PBE gives CsBi [P21/c] (+4.5% shear strain between [001] and [010]) (remark: doubtful: the cell may not be fully relaxed) a hole effective mass (harmonic mean over directions) of 0.516 m_0.
PBE+D3(BJ) predicts that trigonal Al₂InP₃ [P3m1, trigonal] (+3.6% shear strain between [0001] and [1-100]) has a hole effective mass (harmonic mean over directions) of 0.301 m_0.
PBE predicts that tetragonal GeSc₂Se₂Te₂ [I4̄m2, tetragonal] (-2.4% biaxial strain in the (001) plane) (remark: doubtful: the gap is so narrow that the bands may be inverted) has a hole effective mass (harmonic mean over directions) of 0.200 m_0.
PBE gives KAgAlF5 [Pmmm] (+1.12% shear strain between [001] and [100]) (remark: doubtful) a hole effective mass (harmonic mean over directions) of 4.978 m_0.